Simulation summary

| Compound | Symmetry | Theory | Result |
|---|---|---|---|
| C₁₆H₁₂MnN₂O₄ | P1̄ | r2SCAN+rVV10 | mean spins with what they induce (Mn) 5 μB |
| Fe₄ZrCaSi₄ | P4/mmm | r²SCAN | mean spins with what they induce (Fe) 2.45 μB |
| Cu₃Rh₄Ge | I4/mmm | r²SCAN | mean spins with what they induce (Rh) 0.44 μB |
| Mn2HfTe4 | C2/m | r²SCAN | mean spins with what they induce (Mn) 4.82 μB |